{"formula": "Rb2NaNO4", "sg": "P2_1/m", "xc": "r2SCAN meta-GGA", "magnetization M [μ_B/atom]": 0.00}
{"formula": "Ru3Sn/Ru(0001) at +2% strain, 200 °C", "xc": "PBE", "normalized first moment of the d-projected DOS [eV]": -1.48, "lowest second-layer exchange energy [eV]": 2.21, "energy change upon adsorption of CO [eV]": -1.86, "adsorbed CO coverage [ML]": 0.50}
{"formula": "TmAlO3", "sg": "P6_3/mmc", "xc": "r2SCAN meta-GGA", "V/N [Å^3/atom]": 11.3}
{"formula": "CaBiHgO3", "sg": "P-3m1", "xc": "HSE06 hybrid DFT", "calculated bandgap [eV]": 0.27}